[r²SCAN+U] Na4FeRhO6 (sodium iron rhodium oxide) (space group C2): theoretical energy gap Eg in the insulating spin channel = 2.51 eV